Calculated properties

Task: estimate the r2SCAN result for CoAu2In2 (P3m1).
Answer: lattice constant a 4.457 Å and lattice constant c 5.598 Å

Task: estimate the PBEsol result for the (100) surface of Ag2In3 (C2/m) (9.0 Å film).
Answer: theoretical band gap 0.0 eV

Q: What does rev-vdW-DF2 give for niobium vanadium sulfide (NbVS₆) (P-1)?
A: The energy of formation is -0.9 eV per atom.

Q: What does PBEsol give for a neutral missing gallium atom (V(Ga)) (site 4 of 5) in gallium aluminum arsenide (Ga₅Al₃As₈) (P1) (32 atoms per supercell) (remark: doubtful)?
A: The theoretical widest gap near the Fermi level is 0.608 eV.

Q: What does TM give for a two-dimensional crystal of TiHf₃S₃Se₅ (Pm) (2L)?
A: The ionization potential is 5.7 eV.

Task: estimate the BEEF-vdW result for a neutral missing sulfur atom (V(S)) in Pb₆S₂Se₃Te (P-1) (vs. pure elements, 36 atoms/cell) (remark: doubtful: it includes the strain energy of another functional's geometry).
Answer: defect formation energy 2.3 eV

Q: What does r²SCAN+rVV10 give for Mn substituting for Cu in CuAl7 (P4/mmm) (1 in 8)?
A: The substitution energy is -0.5 eV.

Task: estimate the MACE-MPA-0 (machine-learned potential) result for the (010) surface of Co4Pt3Ni (Immm) (5.6 Å film).
Answer: surface energy 2.1 J/m²